Computed values

Crystal	Symmetry	System	Functional	Result
WAl5	P6322, no. 182	Si substituting for W (SiW), 1 out of 8	DFT (LDA)	DOS near EF (about ±0.4 eV) 0.306 states/eV per atom
Pt5GaAs	P4/mmm, no. 123	-	v2-sregTM	DOS near EF (about ±0.4 eV) 0.226 states/eV per atom
VNi5	Cmmm, no. 65	neutral vanadium vacancy (Vac_V), supercell size: 36 atoms	DFT (r2SCAN)	DOS near EF (about ±0.4 eV) 1.222 states/eV per atom
Y4CNS2	P-3m1	neutral N vacancy, 32-atom cell	DFT (r2SCAN)	DOS near EF (about ±0.4 eV) 0.287 states/eV per atom
Si3C2Ge	P1	In substituting for Si (site 1 of 6), 1 in 12	DFT (r2SCAN)	DOS near EF (about ±0.4 eV) 0.092 states/eV per atom
Ti6PdAu	Pm-3	Cu substituting for Pd, 1 in 4	WC	DOS near EF (about ±0.4 eV) 1.235 states/eV per atom
La2Ag3InAl4	P-4m2	Li substituting for Ag (5-fold site), 1 in 12	DFT (r2SCAN)	DOS near EF (about ±0.4 eV) 0.440 states/eV per atom
Au4ZnGe	Fddd, no. 70	-	DFT (PBEsol)	DOS near EF (about ±0.4 eV) 0.367 states/eV per atom; Voigt–Reuss–Hill shear modulus 15.72 GPa; E_VRH 44.64 GPa; Poisson's ratio from the Hill-averaged bulk and shear moduli 0.420; longitudinal wave speed cL in a polycrystal 2.774 km s⁻¹; transverse sound velocity vt of the polycrystalline aggregate 1.032 km s⁻¹